Relaxed structures from a DFT study of a Si vacancy near the interface of HfO2/SiO2 on Si(110)

They can include metastable forms and reference structures, such as a clean host or a free molecule. Learned potentials proposed many of the starting structures, and made any amorphous part.

A periodic cell (H4Hf34O130Si121), relaxed in r2SCAN:
289
Lattice="10.8885 0 0 0 11.549 0 -0.6497 0.8591 35.8661" pbc="T T T"
Si 2.474 5.762 0.203
Si 8.109 5.899 0.348
Si 1.251 7.819 0.349
Si 6.805 7.876 0.33
Si 2.624 9.775 0.278
Si 6.845 3.867 0.416
Si 7.992 9.949 0.379
Si 6.578 0.291 0.55
Si 2.668 2.038 0.535
Si 1.313 0.126 0.644
Si 8.189 1.958 0.595
Si 1.191 3.845 0.595
Si 4.012 5.847 2.128
Si 5.394 7.793 2.248
Si 5.434 3.947 2.334
Si 9.435 5.86 2.341
Si 10.82 7.802 2.334
Si 3.973 9.688 2.256
Si 9.425 9.747 2.32
Si 5.266 0.094 2.43
Si 9.532 1.983 2.494
Si 4.005 2.06 2.46
Si 10.8 3.938 2.526
Si -0.02 11.607 2.568
Si 2.703 5.852 4.182
Si 6.715 7.763 4.227
Si 2.672 9.668 4.248
Si 8.081 1.984 4.331
Si 6.745 3.931 4.289
Si 8.099 5.857 4.28
Si 1.3 7.76 4.256
Si 8.089 9.685 4.266
Si 6.724 11.607 4.278
Si 2.644 2.02 4.386
Si 1.312 3.956 4.402
Si 1.341 11.6 4.455
Si 5.396 3.895 6.217
Si 4.031 5.828 6.176
Si 9.466 5.843 6.207
Si -0.046 7.748 6.186
Si 5.404 7.75 6.182
Si 4.037 9.664 6.179
Si 9.474 9.666 6.197
Si 5.384 11.601 6.201
Si 4.019 1.978 6.303
Si 9.471 1.973 6.254
Si -0.07 3.912 6.32
Si -0.056 11.595 6.361
Si 6.802 3.888 8.108
Si 2.634 5.801 8.114
Si 8.119 5.817 8.127
Si 1.297 7.742 8.112
Si 6.742 7.747 8.127
Si 2.648 9.676 8.089
Si 8.152 9.671 8.145
Si 6.795 11.583 8.077
Si 2.628 1.941 8.246
Si 8.186 1.941 8.22
Si 1.285 3.876 8.275
Si 1.269 11.557 8.346
Si 5.407 11.555 9.942
Si 5.412 3.923 9.982
Si 9.494 5.75 10.04
Si -0.104 7.691 10.003
Si 5.247 7.734 9.967
Si 3.943 9.696 10.046
Si 4.122 1.967 10.074
Si 3.924 5.768 10.087
Si 9.53 9.67 10.086
Si 9.61 1.806 10.178
Si -0.05 3.8 10.26
Si 0.201 11.425 10.551
Si 6.679 7.742 11.776
Si 2.291 9.883 11.767
Si 6.772 11.569 11.83
Si 6.832 3.89 11.853
Si 8.058 5.869 11.868
Si 1.241 7.779 11.896
Si 8.062 9.631 11.909
Si 8.096 1.934 11.977
Si 2.512 5.822 12.07
Si 3.893 1.982 12.41
Si 0.901 3.999 12.48
Si 10.445 0.352 13.243
Si 5.13 3.803 13.394
Si 5.096 11.817 13.384
Si 5.312 7.941 13.626
Si 3.9 9.831 13.589
Si 2.086 2.336 13.734
Si 4.077 5.888 13.803
Si -0.129 7.828 13.787
Si 9.454 9.762 13.797
Si 9.108 6.143 13.922
Si 9.04 1.975 14.152
Si 10.167 4.118 14.229
O 1.258 0.89 14.332
H 5.424 0.832 14.706
H 8.078 6.486 14.942
O 6.268 8.454 14.865
O 5.181 3.429 15.032
O 2.607 2.893 15.198
O 0.739 7.847 15.229
O 8.683 9.486 15.249
O 3.487 5.42 15.299
O 3.733 9.652 15.255
O 8.033 1.604 15.421
O 0.115 4.225 15.672
Si 3.793 3.881 15.792
O 0.55 10.414 15.765
Si 7.178 9.342 15.852
Si 1.296 11.842 15.9
O 6.687 10.889 16.012
Si 0.795 8.932 16.41
Si 7.45 0.653 16.607
O 2.752 11.603 16.554
Si 3.358 10.094 16.75
O 0.482 1.235 16.888
Si -0.178 4.538 17.207
O 2.211 9.016 17.186
O 7.076 8.611 17.279
O 3.873 3.79 17.384
O 9.4 5.481 17.365
O 6.364 1.446 17.532
O -0.311 8.658 17.546
O 8.648 11.713 17.595
O 1.074 5.285 17.916
O 4.383 10.106 18.009
O 10.368 3.208 18.06
Si 0.432 1.944 18.331
O 7.007 6.003 18.559
Si 8.593 5.876 18.684
O 1.864 2.336 18.991
Si 6.407 1.879 19.096
O 8.953 7.457 19.076
Hf 6.773 8.031 19.108
Si 10.398 8.242 19.083
O 7.206 3.25 19.282
Hf 3.545 3.778 19.329
O -0.156 1.002 19.545
Si 1.232 5.744 19.487
Hf 9.02 11.239 19.464
O 4.705 8.043 19.576
Si 4.141 9.619 19.567
O 4.907 2.133 19.749
O 0.626 7.244 19.653
O 2.814 5.716 19.774
O 7.629 9.714 19.818
O 7.183 0.716 19.968
O 10.277 9.57 19.996
O 8.897 5.097 20.067
O 2.657 9.908 20.097
O 0.5 4.675 20.432
O 4.95 4.846 20.442
Hf 6.921 4.619 20.689
O 5.157 10.262 20.651
Hf 1.552 1.479 21.046
O 6.618 6.797 20.953
O 2.903 3.022 21.112
Hf 4.415 6.715 21.342
O 8.954 11.377 21.512
Hf 6.84 10.827 21.564
O 3.126 0.537 21.774
Hf 10.028 4.842 21.907
Hf 4.521 2.172 21.956
O 6.322 3.131 22.023
O 9.502 7.431 22.044
O 3.012 8.026 21.962
O 0.662 11.244 21.963
Hf 2.433 10.047 22.118
Hf 9.93 9.475 22.189
O 7.981 5.099 22.51
O 7.754 9.242 22.504
O 9.417 2.999 22.635
O 5.611 12.08 22.602
O 0.971 2.192 22.802
O 3.378 5.646 22.758
Hf 7.659 7.183 22.779
O 0.88 8.829 22.927
O 0.498 5.605 23.017
O 5.546 7.482 23.059
Hf 10.076 0.955 23.21
Hf 1.749 7.043 23.447
O 3.706 2.953 23.695
Hf 7.539 3.016 23.706
O 3.753 10.067 23.727
O 9.705 10.547 23.846
O 8.201 1.101 23.881
O 5.945 4.75 24.422
Hf 3.979 4.894 24.504
Hf 4.848 8.55 24.607
O 6.275 10.176 24.586
Hf 4.961 11.742 24.559
Hf 1.869 2.331 24.725
O 8.298 6.827 24.73
O 6.006 1.954 24.774
O 3.305 7.171 24.811
O 0.152 1.176 24.992
O 3.118 0.82 25.238
O 2.048 4.314 25.256
O 0.659 6.858 25.364
Hf 8.26 10.57 25.412
O 7.935 3.593 25.614
Hf 7.127 5.507 25.996
O 5.831 7.133 25.978
O 9.746 9.297 25.998
Hf 9.776 7.406 26.111
O 8.845 12.064 26.481
O 3.866 5.448 26.632
O 4.481 9.277 26.595
O 5.278 11.841 26.618
Hf 6.443 2.393 26.719
Hf 1.722 5.7 26.797
O 1.578 2.07 26.871
O 7.353 9.811 27.045
Hf -0.123 12.079 27.038
O 4.398 2.588 27.193
O 8.563 6.182 27.311
Hf 3.244 0.825 27.397
O 6.207 4.326 27.379
O 1.722 10.864 27.37
Hf 4.438 7.366 27.453
O 0.122 4.686 27.562
O 2.428 7.57 27.598
Hf 5.716 10.222 27.906
O -0.147 7.448 27.976
Hf 1.106 9.063 28.268
Hf 4.383 4.202 28.423
O 6.839 1.718 28.507
O -0.441 1.761 28.478
O 2.444 4.569 28.458
O 10.371 10.458 28.488
Hf 1.022 3.056 28.699
O 5.35 8.522 28.931
Hf 9.753 5.696 28.964
O 4.879 6.083 29.023
O 4.289 11.457 28.994
O 2.622 1.846 29.252
O 8.036 11.324 29.62
O 8.253 4.628 29.722
Si 9.491 10.652 29.847
Si 7.317 1.193 29.945
O 0.19 4.365 30.12
O 1.718 8.957 30.08
O 4.664 3.31 30.325
O 9.162 9.204 30.39
Hf 4.103 1.15 30.583
O 8.353 2.198 30.649
O 9.738 6.766 30.63
Hf 5.35 7.224 30.639
O 6.03 0.933 30.882
O -0.483 11.483 30.882
Si 8.181 3.754 31.076
O 7.215 7.534 31.066
Si 8.777 7.9 31.236
O 3.986 8.41 31.365
Si 2.39 8.48 31.495
O 0.427 2.313 31.591
Si 0.064 3.9 31.688
Si 5.191 4.047 31.73
O 4.822 5.596 31.715
O 6.793 3.915 31.878
O 1.82 7.024 31.918
Si -0.197 0.9 32.128
O 9.405 4.099 32.107
O 3.329 11.752 32.118
O 1.149 4.622 32.641
O 1.985 9.505 32.665
O 4.462 3.087 32.846
O 9.014 8.274 32.794
O 9.34 1.114 32.983
Si 2.309 11.015 33.142
O 0.91 11.811 33.1
Si 1.336 6.153 33.183
O -0.137 6.56 33.674
Si 9.627 7.612 34.115
Si 4.44 2.994 34.482
O 2.325 6.336 34.476
Si 9.04 1.081 34.563
O 2.782 10.905 34.702
O 8.489 6.802 34.928
O 8.244 11.255 34.921
O 5.143 1.622 35.009
O 8.239 2.427 34.996
O 2.907 2.982 34.998
O 5.212 4.335 34.995
H 5.249 8.693 35.006
O -0.567 8.757 35.031
O -0.442 1.128 35.321
H -0.42 4.527 35.334

A periodic cell (H4Hf34O130Si121, charge +2), relaxed in HSE06:
289
Lattice="10.8885 0 0 0 11.549 0 -0.6497 0.8591 35.8661" pbc="T T T"
Si 2.373 5.81 0.243
Si 2.538 9.82 0.309
Si 8.009 5.965 0.379
Si 1.155 7.869 0.385
Si 6.694 7.935 0.359
Si 7.877 10.008 0.401
Si 6.759 3.924 0.455
Si 6.479 0.353 0.607
Si 8.1 2.006 0.614
Si 2.572 2.097 0.555
Si 1.087 3.897 0.631
Si 1.23 0.172 0.671
Si 3.902 5.908 2.161
Si 5.28 7.855 2.276
Si 3.866 9.751 2.316
Si 9.314 9.818 2.336
Si 5.327 4.01 2.366
Si 9.326 5.933 2.377
Si 10.706 7.876 2.366
Si 5.159 0.157 2.499
Si 9.427 2.038 2.522
Si 3.898 2.123 2.492
Si 10.677 4.001 2.547
Si 10.769 0.118 2.592
Si 2.563 5.924 4.19
Si 6.595 7.837 4.25
Si 7.96 2.048 4.349
Si 6.636 4.002 4.315
Si 7.981 5.934 4.31
Si 1.172 7.838 4.297
Si 2.554 9.739 4.317
Si 7.973 9.755 4.273
Si 6.606 0.122 4.358
Si 2.518 2.093 4.405
Si 1.181 4.026 4.414
Si 1.224 0.121 4.486
Si 5.257 3.983 6.218
Si 3.89 5.903 6.162
Si 9.333 5.929 6.244
Si 5.25 7.817 6.183
Si 10.717 7.832 6.237
Si 9.333 9.747 6.204
Si 9.336 2.046 6.269
Si 3.899 2.053 6.314
Si 10.681 3.99 6.322
Si 3.904 9.744 6.273
Si 5.252 11.676 6.292
Si 10.696 11.671 6.373
Si 6.645 3.984 8.111
Si 2.537 5.873 8.115
Si 6.556 7.825 8.122
Si 7.924 9.731 8.085
Si 7.987 2.048 8.196
Si 1.187 3.955 8.23
Si 7.983 5.918 8.169
Si 1.196 7.812 8.16
Si 2.53 9.754 8.225
Si 6.6 11.674 8.229
Si 2.525 2.02 8.257
Si 1.156 11.647 8.332
Si 5.297 3.952 10.015
Si 5.097 7.851 9.993
Si 9.302 9.696 9.958
Si 9.393 2.03 10.098
Si 9.417 5.849 10.056
Si 3.875 5.854 10.056
Si -0.178 7.82 10.061
Si 3.925 2.038 10.164
Si -0.095 3.93 10.206
Si 5.248 11.643 10.2
Si 3.749 9.823 10.265
Si 10.632 11.6 10.258
Si 6.597 7.7 11.724
Si 7.952 9.582 11.841
Si 6.727 3.847 11.878
Si 7.974 5.829 11.872
Si 8.09 1.955 12.018
Si 2.545 6.018 12.01
Si 1.187 7.877 11.989
Si 6.748 11.595 12.039
Si 1.187 4.085 12.245
Si 3.123 2.642 12.318
Si 2.318 9.95 12.308
Si 0.149 11.149 12.608
Si 4.975 3.889 13.352
O -0.117 0.937 13.646
Si 9.488 9.526 13.578
Si 5.416 7.884 13.666
Si 4.036 5.964 13.821
Si -0.161 7.615 13.849
Si 9.172 5.882 13.851
Si 4.085 9.752 13.921
Si 9.425 1.921 13.971
Si 10.517 4.019 14.126
Si 5.67 11.472 14.117
Si 2.399 1.667 14.327
H 5.181 1.217 14.652
O 6.551 8.335 14.786
O 5.147 3.479 14.963
H 8.254 5.994 15.017
O 8.796 9.685 15.1
O 8.458 1.442 15.246
O 3.428 5.435 15.284
O 0.695 7.736 15.277
O 2.7 2.83 15.402
O 3.992 9.436 15.548
O 0.291 4.285 15.611
O 0.842 10.321 15.584
O 6.701 11.01 15.552
Si 7.34 9.352 15.74
Si 3.846 3.953 15.847
Si 1.552 11.735 15.959
Si 0.86 8.885 16.389
Si 7.66 0.685 16.454
O 2.884 11.409 16.819
O 0.576 1.047 16.879
Si 3.443 9.894 16.98
Si -0.07 4.505 17.159
O 2.235 8.844 17.245
O 7.16 8.861 17.227
O 6.575 1.487 17.349
O 9.507 5.436 17.333
O 4.036 3.898 17.408
O 8.65 11.479 17.442
O -0.297 8.802 17.501
O 10.458 3.114 17.887
O 1.183 5.211 17.888
O 4.515 9.948 18.167
Si 0.501 1.864 18.279
O 7.078 6.08 18.37
Si 8.644 5.871 18.61
Si 6.48 1.866 18.982
O 1.908 2.28 18.955
O 9.008 7.46 18.972
Si 10.442 8.255 19.015
Hf 6.813 8.02 19.054
O 7.261 3.238 19.203
Hf 3.603 3.767 19.341
Si 1.285 5.734 19.446
Hf 9.032 11.177 19.411
O -0.154 0.959 19.473
O 0.687 7.244 19.503
O 4.978 2.102 19.62
O 4.768 7.949 19.637
Si 4.215 9.514 19.724
O 7.215 0.661 19.826
O 2.851 5.683 19.78
O 7.655 9.67 19.819
O 8.898 5.101 20
O 10.305 9.54 19.973
O 2.719 9.848 20.149
O 0.495 4.704 20.376
O 5.004 4.811 20.445
Hf 6.973 4.563 20.67
O 5.223 10.138 20.8
O 6.708 6.761 20.881
Hf 1.603 1.409 21.028
O 2.966 2.951 21.07
Hf 4.491 6.676 21.393
O 8.994 11.347 21.44
Hf 6.923 10.804 21.606
O 3.174 12.044 21.776
Hf 10.069 4.867 21.887
O 0.703 11.198 21.935
Hf 4.573 2.134 21.96
O 6.384 3.081 21.985
O 9.57 7.38 22.021
O 3.09 7.996 22
Hf 9.996 9.451 22.178
Hf 2.484 10.01 22.172
O 8.011 5.075 22.465
O 7.835 9.209 22.494
O 9.48 3.026 22.644
O 5.657 12.055 22.597
O 1.026 2.139 22.764
O 3.428 5.604 22.77
Hf 7.722 7.145 22.751
O 0.932 8.79 22.931
O 0.567 5.567 22.988
O 5.626 7.431 23.042
Hf 10.121 0.946 23.207
Hf 1.805 6.998 23.462
O 3.763 2.911 23.669
Hf 7.585 2.997 23.702
O 8.228 1.089 23.782
O 3.794 10.033 23.765
O 9.745 10.541 23.812
O 5.992 4.703 24.413
Hf 4.029 4.864 24.522
Hf 4.915 8.508 24.614
O 6.324 10.144 24.559
Hf 4.996 11.713 24.569
Hf 1.908 2.306 24.715
O 8.345 6.764 24.702
O 6.063 1.907 24.782
O 3.374 7.121 24.808
O 0.188 1.18 24.974
O 3.151 0.807 25.232
O 2.11 4.28 25.251
O 0.717 6.807 25.355
Hf 8.298 10.502 25.422
O 7.968 3.555 25.613
Hf 7.165 5.466 25.994
O 5.871 7.095 25.972
O 9.754 9.219 25.958
Hf 9.824 7.334 26.099
O 8.905 12.018 26.428
O 3.906 5.417 26.643
O 4.531 9.236 26.572
O 5.281 11.804 26.616
Hf 6.468 2.364 26.726
Hf 1.77 5.669 26.812
O 1.602 2.048 26.865
Hf -0.085 12.072 27.04
O 7.37 9.811 27.057
O 4.433 2.559 27.218
O 8.604 6.14 27.295
Hf 3.259 0.808 27.401
O 6.239 4.293 27.378
O 1.733 10.841 27.366
Hf 4.464 7.34 27.452
O 0.16 4.682 27.58
O 2.454 7.541 27.604
Hf 5.727 10.206 27.913
O -0.125 7.431 27.968
Hf 1.119 9.045 28.285
Hf 4.423 4.184 28.44
O 6.866 1.657 28.497
O -0.419 1.76 28.462
O 2.482 4.535 28.46
O -0.487 10.463 28.515
Hf 1.04 3.049 28.703
O 5.33 8.513 28.93
Hf 9.765 5.678 28.983
O 4.912 6.068 29.022
O 4.289 11.43 28.991
O 2.627 1.814 29.252
O 8.258 4.614 29.724
O 8.057 11.301 29.657
Si 9.524 10.66 29.879
Si 7.321 1.163 29.955
O 0.197 4.342 30.139
O 1.722 8.94 30.096
O 4.647 3.284 30.358
O 9.235 9.212 30.437
Hf 4.093 1.122 30.588
O 9.71 6.762 30.631
Hf 5.347 7.226 30.644
O 8.332 2.19 30.657
O 6.02 0.904 30.869
O -0.479 11.519 30.914
O 7.207 7.585 31.039
Si 8.164 3.746 31.076
Si 8.77 7.91 31.241
O 3.968 8.383 31.387
Si 2.378 8.49 31.524
O 0.413 2.328 31.674
Si 0.044 3.909 31.716
Si 5.177 4.045 31.75
O 4.827 5.594 31.708
O 6.777 3.904 31.877
O 1.765 7.065 31.987
O 9.38 4.104 32.109
Si -0.224 0.915 32.181
O 3.302 11.798 32.165
O 1.093 4.665 32.681
O 1.996 9.542 32.676
O 8.965 8.259 32.811
O 4.437 3.137 32.898
O 9.3 1.121 33.021
Si 1.271 6.187 33.235
Si 2.285 11.044 33.176
O 0.872 11.817 33.158
O -0.197 6.58 33.757
Si 9.556 7.636 34.152
Si 4.356 3.061 34.523
O 2.25 6.374 34.54
Si 8.952 1.112 34.588
O 2.723 10.919 34.753
O 8.126 11.304 34.948
O 8.154 2.46 35.029
O 2.819 3.061 35.034
O 8.403 6.86 34.98
H 5.136 8.752 35.04
O 5.027 1.689 35.09
O 5.12 4.399 35.052
O 10.236 8.792 35.067
O -0.552 1.145 35.381
H -0.525 4.574 35.376

A periodic cell (H4Hf34O130Si121, charge +1, net moment 1 μB), relaxed in HSE06:
289
Lattice="10.8885 0 0 0 11.549 0 -0.6497 0.8591 35.8661" pbc="T T T"
Si 2.438 5.792 0.231
Si 2.595 9.797 0.299
Si 8.073 5.935 0.384
Si 1.212 7.847 0.372
Si 6.769 7.912 0.362
Si 7.951 9.987 0.404
Si 6.819 3.899 0.451
Si 6.544 0.332 0.575
Si 8.165 1.986 0.615
Si 2.636 2.072 0.561
Si 1.158 3.877 0.63
Si 1.292 0.15 0.685
Si 3.977 5.882 2.151
Si 5.354 7.83 2.275
Si 3.935 9.723 2.289
Si 9.388 9.79 2.342
Si 5.395 3.98 2.36
Si 9.396 5.902 2.373
Si 10.776 7.845 2.355
Si 5.226 0.129 2.453
Si 9.502 2.016 2.516
Si 3.968 2.093 2.489
Si 10.839 0.092 2.616
Si 10.757 3.977 2.552
Si 2.656 5.895 4.188
Si 8.039 2.02 4.339
Si 6.706 3.97 4.306
Si 8.053 5.901 4.303
Si 1.258 7.801 4.27
Si 6.67 7.81 4.253
Si 2.628 9.707 4.283
Si 8.051 9.727 4.283
Si 6.683 11.644 4.294
Si 2.599 2.058 4.408
Si 1.273 3.996 4.417
Si 1.302 11.638 4.516
Si 5.335 3.948 6.214
Si 3.977 5.876 6.173
Si 9.431 5.886 6.215
Si -0.083 7.79 6.198
Si 5.344 7.797 6.199
Si 3.973 9.715 6.226
Si 9.436 9.703 6.209
Si 5.329 11.638 6.205
Si 3.976 2.018 6.314
Si 9.428 2.017 6.257
Si -0.11 3.953 6.326
Si -0.107 11.637 6.431
Si 6.738 3.955 8.091
Si 2.597 5.847 8.113
Si 8.087 5.863 8.128
Si 1.259 7.783 8.123
Si 6.694 7.773 8.124
Si 8.09 9.693 8.127
Si 6.738 11.603 8.069
Si 8.072 2.001 8.164
Si 2.595 9.717 8.166
Si 2.604 1.999 8.27
Si 1.253 3.923 8.268
Si 1.242 11.632 8.435
Si 5.38 11.567 9.945
Si 5.374 3.956 9.97
Si 9.476 5.815 10.028
Si 5.225 7.743 9.976
Si -0.119 7.765 10.016
Si 4.115 1.986 10.069
Si 9.425 1.983 10.11
Si 3.893 5.787 10.074
Si 3.928 9.708 10.093
Si 9.445 9.701 10.069
Si -0.083 3.867 10.231
Si -0.121 11.627 10.494
Si 6.764 3.954 11.845
Si 6.681 7.738 11.76
Si 6.749 11.58 11.822
Si 7.981 2 11.93
Si 8.058 5.883 11.857
Si 1.219 7.721 11.92
Si 8.035 9.64 11.908
Si 2.493 9.668 11.995
Si 2.514 5.793 12.054
Si 3.907 1.932 12.39
Si 0.899 3.993 12.432
Si 10.589 11.802 13.111
Si 5.079 3.788 13.378
Si 5.124 11.803 13.422
Si 2.086 2.319 13.659
Si 5.425 7.853 13.671
Si 4.081 9.744 13.717
Si 9.507 9.692 13.736
Si 4.057 5.866 13.807
Si -0.128 7.743 13.811
Si 9.091 6.082 13.92
Si 9.091 1.94 13.987
O 1.22 0.837 14.211
Si 10.188 4.08 14.195
H 5.489 0.886 14.701
O 6.444 8.336 14.862
O 5.143 3.406 15.003
H 8.079 6.38 14.964
O 2.573 2.855 15.13
O 0.733 7.804 15.242
O 8.757 9.531 15.202
O 8.209 1.443 15.295
O 3.443 5.384 15.278
O 3.931 9.513 15.355
O 0.097 4.178 15.641
O 0.564 10.374 15.678
Si 3.751 3.842 15.765
Si 7.266 9.32 15.845
Si 1.323 11.79 15.811
O 6.74 10.859 15.961
Si 0.795 8.92 16.395
O 2.808 11.545 16.37
Si 7.555 0.604 16.547
O 0.565 1.187 16.827
Si 3.4 10.065 16.759
Si -0.196 4.475 17.185
O 2.209 9.035 17.159
O 3.832 3.731 17.342
O 9.366 5.389 17.339
O 7.157 8.625 17.278
O 6.506 1.464 17.453
O -0.3 8.679 17.538
O 8.725 11.645 17.543
O 1.039 5.25 17.873
O 10.394 3.122 18.006
O 4.372 10.139 18.039
Si 0.481 1.88 18.286
O 7.015 5.998 18.535
Si 8.596 5.838 18.663
Si 6.47 1.866 19.038
O 1.893 2.286 18.962
O 8.985 7.416 19.031
Hf 6.801 8.013 19.104
Si 10.42 8.211 19.067
O 7.241 3.244 19.258
Hf 3.582 3.743 19.307
Si 1.235 5.699 19.442
Hf 9.051 11.195 19.436
O -0.107 0.93 19.485
O 0.658 7.212 19.599
O 4.735 8.046 19.565
Si 4.169 9.618 19.591
O 4.966 2.109 19.687
O 2.816 5.654 19.701
O 7.66 9.686 19.817
O 7.229 0.688 19.904
O 10.296 9.526 19.99
O 8.901 5.079 20.05
O 2.688 9.896 20.119
O 0.496 4.654 20.401
O 4.964 4.84 20.428
Hf 6.931 4.598 20.678
O 5.201 10.254 20.651
O 6.641 6.788 20.936
Hf 1.577 1.433 21.027
O 2.94 2.972 21.065
Hf 4.447 6.711 21.353
O 8.986 11.358 21.48
Hf 6.884 10.824 21.556
O 3.146 12.064 21.782
Hf 4.548 2.145 21.942
Hf 10.043 4.828 21.893
O 0.682 11.219 21.95
O 6.343 3.114 22.01
O 9.521 7.426 22.046
O 3.039 8.012 21.966
Hf 2.452 10.027 22.137
Hf 9.954 9.466 22.19
O 7.995 5.093 22.483
O 7.774 9.236 22.499
O 5.637 12.062 22.597
O 9.439 3.005 22.65
O 3.404 5.632 22.74
O 0.992 2.163 22.77
Hf 7.683 7.168 22.772
O 0.904 8.811 22.928
O 0.521 5.591 22.987
O 5.57 7.459 23.049
Hf 10.094 0.946 23.213
Hf 1.768 7.019 23.441
O 3.731 2.937 23.664
Hf 7.551 2.998 23.707
O 3.771 10.045 23.739
O 8.211 1.093 23.838
O 9.723 10.544 23.839
O 5.963 4.728 24.424
Hf 3.999 4.885 24.494
Hf 4.873 8.527 24.61
O 6.285 10.155 24.594
Hf 4.972 11.723 24.557
Hf 1.89 2.321 24.703
O 8.311 6.787 24.721
O 6.03 1.924 24.786
O 3.332 7.132 24.798
O 0.178 1.183 24.98
O 3.132 0.821 25.228
O 2.086 4.298 25.241
O 0.685 6.826 25.354
Hf 8.272 10.534 25.423
O 7.939 3.572 25.616
Hf 7.137 5.483 25.997
O 5.846 7.115 25.977
O 9.721 9.24 25.977
Hf 9.796 7.357 26.103
O 8.892 12.034 26.449
O 3.889 5.43 26.635
O 4.49 9.246 26.582
O 5.253 11.819 26.614
Hf 6.45 2.377 26.729
Hf 1.752 5.685 26.793
O 1.594 2.065 26.863
Hf -0.097 12.081 27.037
O 7.352 9.841 27.071
O 4.422 2.571 27.226
O 8.584 6.155 27.302
Hf 3.246 0.823 27.394
O 6.224 4.305 27.389
O 1.725 10.852 27.363
Hf 4.446 7.35 27.453
O 0.145 4.695 27.571
O 2.435 7.55 27.597
Hf 5.697 10.217 27.902
O -0.142 7.448 27.972
Hf 1.113 9.054 28.28
Hf 4.403 4.2 28.435
O 6.875 1.657 28.49
O -0.422 1.769 28.465
O 2.464 4.558 28.454
O -0.488 10.468 28.518
Hf 1.034 3.061 28.693
O 5.324 8.521 28.929
Hf 9.762 5.693 28.974
O 4.898 6.081 29.026
O 4.278 11.446 28.992
O 2.625 1.838 29.253
O 8.261 4.626 29.727
O 8.076 11.314 29.68
Si 9.54 10.671 29.889
Si 7.331 1.174 29.951
O 0.197 4.356 30.131
O 1.737 8.945 30.086
O 4.656 3.305 30.351
O 9.26 9.227 30.464
Hf 4.1 1.142 30.579
O 9.717 6.769 30.63
Hf 5.358 7.241 30.638
O 8.341 2.201 30.658
O 6.026 0.922 30.861
O -0.442 11.525 30.912
O 7.218 7.607 31.036
Si 8.178 3.756 31.078
Si 8.783 7.918 31.247
O 3.987 8.401 31.388
Si 2.395 8.498 31.513
O 0.436 2.338 31.658
Si 0.061 3.918 31.704
Si 5.193 4.059 31.743
O 4.844 5.609 31.71
O 6.793 3.917 31.881
O 1.796 7.066 31.972
O 9.399 4.109 32.108
Si -0.185 0.924 32.175
O 3.332 11.794 32.153
O 1.126 4.662 32.661
O 2.002 9.547 32.663
O 8.979 8.245 32.821
O 4.459 3.14 32.886
O 9.347 1.122 33.025
Si 1.313 6.181 33.22
Si 2.316 11.044 33.166
O 0.914 11.836 33.154
O -0.154 6.573 33.741
Si 9.598 7.62 34.149
Si 4.416 3.042 34.512
O 2.299 6.36 34.52
Si 9.015 1.099 34.595
O 2.767 10.909 34.736
O 8.198 11.284 34.948
O 5.11 1.669 35.047
O 8.218 2.448 35.028
O 2.886 3.027 35.04
O 5.184 4.376 35.043
O 8.462 6.828 34.981
H 5.213 8.731 35.041
O -0.602 8.775 35.059
O -0.493 1.13 35.395
H -0.456 4.555 35.375
